Calculated properties

LAK gives chromium aluminum carbide MAX phase a spin moment at the Cr site of 1.89 Bohr magnetons and a spin moment at the C site of 0.00 Bohr magnetons.

SCAN predicts that Cr₂₃C₆ [Fm3̄m] has a spin moment at the Cr site of 2.06 Bohr magnetons.